First-principles data

According to rev-vdW-DF2, SiH3SiHSiH3 adsorbed on Si-terminated Mo3Si(110) precovered with 5.9 I per nm² (1.35 nm² cell) (remark: an adsorbate has partly split) has a shortest bond from adsorbate Si to surface Si of 2.33 Å, a shortest bond from adsorbate Si to surface Mo of 2.54 Å, a shortest bond from adsorbate H to surface Si of 1.81 Å, a shortest bond from adsorbate H to surface Mo of 1.82 Å, a longest Si-H bond length within the adsorbate of 1.67 Å and a longest Si-Si bond length within the adsorbate of 2.82 Å.

At the rev-vdW-DF2 level, SiH2CH3 adsorbed on Si-terminated CoSi2(111) precovered with 9.9 Cl per nm² (1.12 nm² cell) (remark: the surface itself rearranges; the layer rearranges into a higher form than its reference, and a lower one may exist; an adsorbed state may be short-lived; the layer has a lower arrangement that the search missed; may include a further rebuilding of the surface) shows a shortest bond from adsorbate Si to surface Si of 2.45 Å, a C-H bond length within the adsorbate of 1.10 Å, a C-Si bond length within the adsorbate of 1.88 Å and a longest Si-H bond length within the adsorbate of 1.49 Å.